Simulation summary

Q: What does revPBE give for Sr2ZrSnO6 (P4/mmm)?
A: The E<sub>form</sub> is -2.61 eV atom⁻¹.

Task: estimate the DFT (PBEsol) result for wurtzite AlSb (P63mc) (-0.75% biaxial strain in the (0001) plane).
Answer: softest optical mode frequency at q = 0 (negative if unstable) 43.49 1/cm

Task: estimate the PBE+D3(BJ) result for CuSnTeSe (R3m).
Answer: electronic DOS in a window of about ±0.2 eV centered on the Fermi energy 0.394 states/eV per atom and average electron speed at the Fermi level 6.985 10⁵ m/s

Q: What does DFT (PBE) give for Sr<sub>2</sub>Pd<sub>2</sub>In (No. 15) (+0.8% uniaxial strain parallel to [001])?
A: The electronic DOS in a window of about ±0.2 eV centered on the Fermi energy is 0.437 states/eV per atom, the E<sub>strained</sub> − E<sub>unstrained</sub> is 0.274 meV atom⁻¹ and the longitudinal stress in uniaxial tension (+) or compression (−) is 0.424 GPa.

Task: estimate the PBE+D3(BJ) result for Mo2Re2S7Se (P3m1).
Answer: average volume per atom 17.3 Å3/atom

Task: estimate the DFT (PBEsol) result for SnWS<sub>5</sub> (No. 5) (under +3% shear between [010] and [100]) (remark: doubtful: the cells may differ in a second way, such as a distortion that only some of them made, so their differences needn't come from the stated change).
Answer: mean nearest-neighbour (NN) spacing 2.289 Å, min. Sn–1NN distance 2.398 Å and maximum first-shell bond length around tin 2.458 Å

Task: estimate the DFT (PBEsol) result for trigonal Te (No. 152) (-1.5% (10-10) biaxial strain).
Answer: theoretical E<sub>gap</sub> 0.21 eV
When unstrained Te (P3121) is measured, the band gap is 0.34 eV (crystalline Te).

Task: estimate the rev-vdW-DF2 result for Bi<sub>2</sub>IrCoO<sub>6</sub> (No. 99).
Answer: electronic DOS in a window of about ±0.2 eV centered on the Fermi energy 0.556 states/eV per atom, near-E<sub>F</sub> spin polarization -36.98 % and max. atomic spin moment m<sub>s</sub> 1.079 μB